{"formula": "TaC", "sg": "Fm-3m", "case": "solute Al atoms, rich limits set by the pure elements or spontaneous vacancies, ignoring other compounds", "xc": "RPBE on r2SCAN geometries", "remark": "the same calculation in r2SCAN missed its lab check", "Q (V_Ta mechanism, equilibrium, Ta-rich, from the most stable site) [eV]": 7.38, "Ta-rich equilibrium activation enthalpy of diffusion via V_C, with its most stable site as the zero of energy [eV]": 6.44, "C-rich equilibrium activation enthalpy of diffusion via V_Ta, with its most stable site as the zero of energy [eV]": 6.97, "Q (V_C mechanism, equilibrium, C-rich, from the most stable site) [eV]": 7.69}
{"formula": "Ta2N", "sg": "P-31m", "case": "solute Al atoms, rich limits set by the pure elements or spontaneous vacancies, ignoring other compounds", "xc": "optB86b-vdW on r2SCAN geometries", "remark": "the same calculation in r2SCAN missed its lab check", "Q (V_Ta mechanism, equilibrium, Ta-rich, from the most stable site) [eV]": 6.00, "N-rich equilibrium activation enthalpy of diffusion via V_Ta, with its most stable site as the zero of energy [eV]": 4.45}
{"formula": "Ta2C", "sg": "P-3m1", "case": "solute Ru atoms, rich limits set by the pure elements or spontaneous vacancies, ignoring other compounds", "xc": "PBEsol on r2SCAN geometries", "remark": "the same calculation in r2SCAN missed its lab check; this route is in doubt", "Q (V_Ta mechanism, equilibrium, Ta-rich, from the most stable site) [eV]": 8.20, "C-rich equilibrium activation enthalpy of diffusion via V_Ta, with its most stable site as the zero of energy [eV]": 7.20}
{"formula": "Ta4N3", "sg": "I4/mmm", "case": "solute Ru atoms, an ordered alloy, rich limits set by the pure elements or spontaneous vacancies, ignoring other compounds", "xc": "optB86b-vdW on r2SCAN geometries", "remark": "the same calculation in r2SCAN missed its lab check", "Q (V_Ta mechanism, equilibrium, Ta-rich, from the most stable site) [eV]": 4.29, "N-rich equilibrium activation enthalpy of diffusion via V_Ta, with its most stable site as the zero of energy [eV]": 3.49}
{"formula": "TaN", "sg": "P-6m2", "case": "solute Al atoms, rich limits set by the pure elements or spontaneous vacancies, ignoring other compounds", "xc": "PBEsol on r2SCAN geometries", "remark": "the same calculation in r2SCAN missed its lab check; this route is in doubt", "Q (V_Ta mechanism, equilibrium, Ta-rich, from the most stable site) [eV]": 6.60, "N-rich equilibrium activation enthalpy of diffusion via V_Ta, with its most stable site as the zero of energy [eV]": 3.93}
{"formula": "TaSi2", "sg": "P6222", "case": "solute Mo atoms, rich limits set by the pure elements or spontaneous vacancies, ignoring other compounds", "xc": "r²SCAN", "remark": "this method missed its lab check; this route is in doubt", "Q (V_Ta mechanism, equilibrium, Ta-rich, from the most stable site) [eV]": 9.09, "Si-rich equilibrium activation enthalpy of diffusion via V_Ta, with its most stable site as the zero of energy [eV]": 7.71}